At the DFT (r2SCAN) level, interstitial Cl in TiAl (P4/mmm) (under 1 bar of Cl2, if no compound forms) (remark: not checked against measurements; run without spin, though r2SCAN would give the crystal moments) shows a log10 of the chlorine solubility (atoms per host atom) at 100 °C of -33.5, a log10 of the chlorine solubility (atoms per host atom) at 400 °C of -20.8 and a log10 of the chlorine solubility (atoms per host atom) at 800 °C of -14.8.

According to harmonic transition-state theory on rev-vdW-DF2, the conversion of adsorbed AlH(CH3)2Cl and adsorbed NiCl into adsorbed AlH(CH3)Cl and adsorbed Ni(CH3)Cl on Al-terminated Ni2Al3(10-11) (remark: this method missed its lab check on barriers) has a 200 °C forward rate constant per site at unit coverages, log10(k/s⁻¹) of 3.9, a 300 °C forward rate constant per site at unit coverages, log10(k/s⁻¹) of 5.2, a 400 °C forward rate constant per site at unit coverages, log10(k/s⁻¹) of 6.2 and a common logarithm of the rate constant of the back reaction in s⁻¹ per site, at 300 °C and unit coverages of 4.0.

At the binary-encounter-Bethe (BEB) theory on G0W0 levels//ωB97X-D3(BJ) level, gaseous MoO(OMe)2 (name: dimethoxooxomolybdenum) (remark: not checked against measurements; a ground state's spin is unsure) shows a total electron ionization cross section at 50 eV of 15.3 Å², a total electron ionization cross section at 70 eV of 16.5 Å², a total electron ionization cross section at 100 eV of 16.4 Å², a total electron ionization cross section at 200 eV of 13.5 Å², a total electron ionization cross section at 500 eV of 8.19 Å² and a total electron ionization cross section at 1000 eV of 5.03 Å².

At the transition-state theory on r2SCAN+rVV10 level, a single Bi adatom at an A step (with a square microfacet) of Al(111) (remark: this method missed its lab check on barriers; the prefactor is assumed, and may be tenfold off) shows a kex,down per path (T = 25 °C) of 32000 s⁻¹, a kex,down per path (T = 100 °C) of 1.1e+06 s⁻¹, a kex,down per path (T = 250 °C) of 6.2e+07 s⁻¹ and a kex,down per path (T = 400 °C) of 5.8e+08 s⁻¹.

At the DFT (PBEsol) level, the band of the rock of CH3 bonded to Al (mixed with the rock of CH3 bonded to Al and Mo; the higher in wavenumber of 2 such; one mode per cell) at the reacting site after the step AlMe3 → AlMe2* + Me* on bare Mo(110) (1.1 nm² cell) (remark: not checked against measurements; the product may have lower forms) shows a per-cell infrared absorption intensity for light polarized normal to the surface of 11 km/mol.

According to r2SCAN+rVV10, the band of the Si-O stretch of OH bonded to Si (mixed with the bend of OH bonded to Si; motion of the slab's own bonds; the higher in wavenumber of 2 such; one mode per cell) at the reacting site before the step O-SiMe3* + ZrCp(NMe2)3 → O-Zr(C5H5)(NMe2)2* + SiMe3(NMe2) (earlier: SiMe3(NMe2) binds at O-H and loses NMe2 as HNMe2) on (101) surface of α-cristobalite SiO2 with 4.9 Q³ silanols/nm² (slab model with a cell area of 1.6 nm²) (remark: not checked against measurements) has a per-cell infrared absorption intensity for light polarized normal to the surface of 2.4 km/mol.

At the ωB97M-V/SMD//B3LYP-D4 with 12 explicit outer waters level, the aqueous acid–base equilibrium [Ti(C3H3O4)2(OH)2(H2O)] ⇌ [Ti(C3H2O4)2(OH)(H2O)]⁻ + H⁺ + H2O (ligand, in any protonation state: malonate) (remark: this method missed its lab check; the method's mean absolute error on like measurements is 1.6 log units) shows a pKa value at 25 °C of -0.7 and a standard molar Gibbs energy of reaction at 25 °C of -4.0 kJ mol⁻¹.

At the ωB97M-V/SMD//B3LYP-D4 with no outer waters level, [CeF4(H2O)3]− in water (distorted capped trigonal prismatic, doublet) shows an IAO-derived charge on the cerium atom of 1.41 e, a mean IAO ligand charge ⟨q(F)⟩ of -0.64 e, an average H2O ligand charge (IAO) of 0.05 e, a most positive H atomic charge (IAO) of 0.417 e and a spin population on Ce of 1.00.

According to TASK, an O vacancy near the interface of SiO2 on 4H-SiC(1-100) (2.0 Å into the amorphous SiO2 from interface 1, at a site bonded to 2 Si) (remark: one site in one model; one charge is only metastable; the same calculation in HSE06 missed its lab check) has a trap energy ET − EV for the +2/+1 transition, with EV of 4H-SiC of -0.16 eV.

At the r2SCAN+rVV10//rev-vdW-DF2 level, atomic I adsorbed on Co/Si-terminated CoSi(100) precovered with 1.3 iPr-amd per nm² (1.56 nm² cell, iPr-amd: N,N'-diisopropylacetamidinate) (remark: the same calculation in rev-vdW-DF2 missed its lab check on clean surfaces; the slab's lower magnetic state isn't used; the clean surface's cell may differ in width) shows a coverage-induced change in adsorption energy from the clean surface (positive if weaker) of -0.09 eV.

According to DFT (r2SCAN), the recoil ejection of GeF from the surface of F-modified Ge(100) (9.4 F atoms/nm² added to the clean p(2×2) buckled-dimer surface) (GeF pushed outward along the surface normal as a whole, 2 Ge-Ge and 2 Ge-F bonds to the substrate, Ge 1.73 Å under the highest atom, 1.28 nm² surface cell, 0 K) (remark: this method missed its lab check on differences between elements' cohesive energies) has a ΔE for removal of neutral GeF to infinity (all atoms frozen) of 5.21 eV.

According to ωB97X-D3(BJ), the transition state of the gas-phase protolysis MoH2Cp2 + H2O2 → MoH(OOH)Cp2 + H2 (singlet path) has a magnitude of the imaginary vibrational frequency of 926 cm-1, a Mo–H bond length (additional bond between the reactants) of 2.44 Å, a Mayer bond order of the additional Mo–H bond between the two reactants of 0.15 and a net Hirshfeld charge on the first reactant moiety of 0.37 e.

According to r2SCAN molecular dynamics, the recoil ejection of Cl from the surface of initially bare TiN(111), ending in Ti, then modified (N replaced by 3 Cl: 3.2 per nm²) (outermost Cl atom with 3 Cl-Ti bonds to the surface, 5.047 eV recoil along the outward surface normal, 0.93 nm² cell, 0 K, single trajectory) has a strongest attractive force pulling the chlorine atom back towards the surface of 2.05 eV/Å, a height of the Cl atom above its initial position when the force peaks of 0.78 Å, an ejection angle from the surface normal as the Cl clears the surface of 4 deg, an in-plane Ek of the Cl recoil as it escapes the surface of 0.00 eV, a total kinetic energy of the slab atoms at the moment the Cl comes clear of 0.30 eV and a maximum displacement magnitude among slab atoms when the Cl recoil has just cleared the surface of 0.47 Å.

According to DD-r2SCAN + one-dimensional multiphonon theory with HSE06 coupling, a pair made of a substitutional Ga impurity at the In site and a missing In atom (Ga_In–v_In) in bixbyite In2O3 (Ia-3) (first In site 6-coordinate by O, mean 2.19 Å, second In site 6-coordinate by O, mean 2.19 Å, spin-only moments 2 μB (charge +1) and 1 μB (charge 0)) (remark: the same atoms are lower as another defect; the host also self-traps holes; from an extrapolated curve; such values missed their lab check badly, and real capture can be far faster) has a hole trapping cross-section at 300 K, direct multiphonon mechanism, trap charge 0 before capture of 1.4e-15 cm².

According to r2SCAN+rVV10//rev-vdW-DF2, the reaction Ru(CH2CHCHCH2)(PhEt)(g) + 4 CH3CH(CH3)OH(g) → Ru(s) + 4 CH3C(CH3)O(g) + 6 C2H4(g) (PhEt: ethylbenzene) (remark: this method missed its lab check, putting depositions too far uphill) has an electronic contribution to the reaction energy of 4.52 eV, a reaction free energy at 200 °C with each gas at 1 bar of -0.43 eV, a reaction free energy at 300 °C with each gas at 1 bar of -1.34 eV and a reaction free energy at 400 °C with each gas at 1 bar of -2.23 eV.

At the hybrid DFT (HSE06) level, Be on Ga's site next to interstitial H in β-Ga2O3 (C2/m) (charge +1, spin 1/2, on the Ga site with 4 O at a mean 1.84 Å, about C1 symmetry, nucleus: Ga with 6 O at 1.91 to 2.11 Å, 2.11 Å from the atom with the most spin) (remark: the isotropic part lacks core polarization) shows a ⁶⁹Ga isotropic hyperfine coupling of -34.3 MHz and a ⁶⁹Ga anisotropic hyperfine parameter b (A∥ = a + 2b) of -0.38 MHz.

At the r2SCAN+rVV10 level, one N2 molecule in amorphous Y2O3 network (remark: not checked against measurements; a learned potential made the glass; in some cells the gas is partly an ion, which semilocal DFT favours, or a lower path may be missing, or counted from a lower form of the glass, or one of the path's saddles is unconfirmed, so the barrier may be too low) shows a migration barrier from the lowest-energy site to the highest saddle point on the most favorable path through the glass, median across 5 simulation cells of 2.49 eV and an activation energy for diffusion with ZPE correction (peak of the most favourable route through the glass, measured from the lowest-energy site, median across 5 cells) of 2.49 eV.

According to hybrid DFT (HSE06), a Si vacancy near the interface of SiO2 on relaxed Si0.25Ge0.75(001) (1.0 Å into the Si0.25Ge0.75 from interface 1, at a site bonded to 1 Ge + 1 O + 2 Si) (remark: one site in one model; one charge is only metastable; the defect moves or rebonds away from this site; includes a wider rearrangement of the stack; its rebonding leaves an atom further out short of a bond; not converged with the cell's size; this method missed its lab check) has a (-2/-3) charge transition level above the VBM of Si0.25Ge0.75 of 1.81 eV, a conduction band minimum of Si0.25Ge0.75 minus the (-2/-3) charge transition level of -0.98 eV, an Et − Ev (-2/-3), a-SiO2 of 6.17 eV and a trap depth below the conduction band of amorphous SiO2, -2/-3 transition of 1.31 eV.

According to r2SCAN+rVV10, hydroxylated α-Al2O3(1-102), with 4.1 terminal OH and 4.1 bridging OH per nm², after adsorbing 1.6 HCl per nm² (in-plane supercell area: 1.22 nm2) (remark: from a provisional projection; the starting surface has a lower form) has a mean H-O ICOHP for added H bonded to 1 O of -8.51 eV and a ⟨ICOBI⟩(H–O), added H, CN_O = 1 of 0.65.

At the r2SCAN on r2SCAN+rVV10 geometries level, an F atom (bonded to Si of the surface; one of 3 alike) of reacted NF3 (split into N (on Si) and 3 × F (on Si)) on F–Si(100)(2×1) with one Si–F bond per dimer atom (adsorbed at a surface density of 0.85 × 10¹⁴ per cm²) (remark: other products may be lower) shows a ground-state q_Bader(F) of -0.82 e, a q_Bader(F) with the core hole (hole charge included) of 0.01 e, a gain in QTAIM electron population of the adsorbate due to the core hole (exaggerates the charge transfer) of 0.17 and a spread of the F 1s initial-state shifts across like atoms (highest minus lowest) of 0.32 eV.

At the LC-ωPBE-D3(BJ)/SMD//B3LYP-D4 level, the aqueous cleavage of the Ge-O bond of Ge(OH)3-OGe(OH)3 (a cluster model of GeO2) by H3PO4 (2 further explicit waters, etchant at 1 mol/L, associative path) (remark: this method missed its lab check) shows a Gibbs free energy of the reactant complex relative to the separated reactants at 25 °C of 1.4 kJ mol⁻¹, a relative Gibbs energy of TS1 (Ge-O formation, 25 °C, separated reactants taken as zero) of 25.1 kJ mol⁻¹, a Gibbs free energy at 25 °C of adduct intermediate Int1 referenced to the infinitely separated reactants of 16.5 kJ mol⁻¹, a free energy of the hydrogen-transfer transition state TS2 with respect to the isolated reactants at 25 °C of 33.8 kJ mol⁻¹, a relative free energy at 25 °C of the adduct formed as the second intermediate, with the sum of the isolated reactants set to zero of 23.0 kJ mol⁻¹ and a G(TS3, Ge-O breaking) − ΣG(isolated reactants) at 25 °C of 27.5 kJ mol⁻¹.

According to r2SCAN on HSE06 geometries, a substitutional Ta impurity at the Ti site (Ta_Ti) in rutile TiO2 (charge 0, spin 1/2, about C2v symmetry, nucleus: O with 3 Ti at 1.86 to 2.03 Å, 2.03 Å from the atom with the most spin, mean of 2 alike, the higher in isotropic coupling's size of 2 such) (remark: the defect's images may have set the spin's place; in a test radical the isotropic part was over 25% off the all-electron value) has a ¹⁷O isotropic hyperfine coupling constant of 3.81 MHz and an axial component of the ¹⁷O hyperfine tensor, (A∥ − A_iso)/2 of -1.92 MHz.

According to DFT (r2SCAN), a Zn atom (bonded to 4 O; 3.72 Å from the defect) at interstitial H (charge -1; as H on metal; nearest metals Zn at 1.6 Å, Zn at 2.4 Å, In at 2.7 Å, In at 3.3 Å and In at 3.4 Å) in amorphous In-Zn oxide (In:Zn = 2:1) (remark: such values missed their lab check; a learned potential made the glass; usually not the lowest form at this charge) has a zinc-67 quadrupolar coupling C_Q of -18.2 MHz and a η (EFG) of 0.51.

According to r2SCAN+rVV10, a surface Si atom (bonded to 3 N, and to C of the adsorbate; 0.2 Å below the adsorbate-free surface's top heavy atom; one of 3 alike) beside reacted AlEt3 (split into Al (on N) and 3 × C2H5 (on Si)) on bare β-Si3N4(0001) (coverage 0.67 per nm²) (remark: the surface is metastable, as it has a lower form; other products may be lower) has a smallest bonded Si–N distance of 1.73 Å, a largest bond length d(Si–N) of 1.79 Å and a length of the Si-C bond to the adsorbed species of 1.88 Å.

According to r2SCAN+rVV10//rev-vdW-DF2, Ti(N(CH3)2)2Cl2 adsorbed on Si-terminated C54-TiSi2(111) precovered with 8.8 Cl per nm² (periodic surface cell of 1.36 square nanometres) (remark: the same calculation in rev-vdW-DF2 missed its lab check on clean surfaces; the surface itself rearranges; the layer rearranges into a lower form than its reference; the search may have missed a lower arrangement of the layer; may include a further rebuilding of the surface) has an adsorption energy E_ads (negative = bound) of -0.61 eV.

According to HSE06 ΔSCF on r2SCAN+rVV10 geometries, a C atom (in C5HF6O2, which has no bond to the surface; bonded to 3 F and C; one of 2 alike) of reacted hexafluoroacetylacetone (enol) (split into C5HF6O2 (with no bond to the surface) and H (on O)) on GaN(0001) with three OH and one H2O per four outermost Ga atoms, one on each (adsorbed at a surface density of 0.95 × 10¹⁴ per cm²) (remark: not checked against measurements; the slab has an unscreened polarization field; the surface is metastable, as it has a lower form; other products may be lower) has a C 1s chemical shift relative to C bonded to 3 F and C in gas-phase Hhfac, mean of 2 such atoms of -1.88 eV.

At the r2SCAN+rVV10 level, Ti_1 on Nb(100) (remark: this method missed its lab check on metal adatoms; functionals disagree on its spin) shows an Ead, free-atom reference (negative for exothermic adsorption) of -4.577 eV.

At the DFT (r2SCAN) level, amorphous Ta4N with one added B atom (largest interstitial voids as initial sites, relaxed, arithmetic mean over sites) (remark: a learned potential made the glass) shows a q_Bader(B) at the lowest-barrier saddle point of -1.33 e, a V_Bader(B) at the lowest-barrier saddle point of 12.2 Å^3, a magnetic moment of B at the saddle point of the jump with the lowest migration barrier of 0 Bohr magnetons and a distance from B to its nearest atom at the easiest hop's saddle of 2.17 Å.

According to DFT (r2SCAN), an O atom (bonded to 1 In, 1 Ga and 2 Zn; 3.53 Å from the defect) at an O vacancy (charge +2; the missing O was bonded to 2 In and 2 Zn; nearest metals Zn at 2.2 Å, In at 2.2 Å, Zn at 2.6 Å, In at 2.6 Å and Ga at 3.3 Å) in amorphous oxide with a metal composition of In:Ga:Zn = 5:1:6 (remark: such values missed their lab check; a learned potential made the glass) has a nuclear quadrupole coupling constant C_Q of ¹⁷O of -2.15 MHz and a η (EFG) of 0.72.

At the G0W0@ωB97X-D3(BJ)//ωB97X-D3(BJ) level, gaseous Ti(iPr)(OMe)3 (name: isopropyltrimethoxotitanium) (remark: not checked against measurements) shows an electron binding energy of occupied level 19, numbered downward from the highest with degenerate levels taken together of 30.0 eV.

According to DFT (r2SCAN), vacancy-assisted Na migration in B2 Ta1 (P6/mmm) (on the Ta sublattice, in a pair with one Ta vacancy) (remark: this method missed its lab check; the ideal crystal is unstable in this method; a structure wasn't relaxed in its final electronic state) has an Ea for diffusion at constant cv of 6.66 eV.

At the binary-encounter-Bethe (BEB) theory on G0W0 levels//ωB97X-D3(BJ) level, gaseous Ag(Me-amd) (name: (N,N'-dimethylacetamidinato)silver) (remark: not checked against measurements) shows a total electron ionization cross section at 50 eV of 22.2 Å², a total electron ionization cross section at 70 eV of 23.4 Å², a total electron ionization cross section at 100 eV of 22.8 Å², a total electron ionization cross section at 200 eV of 18.4 Å², a total electron ionization cross section at 500 eV of 11.0 Å² and a total electron ionization cross section at 1000 eV of 6.72 Å².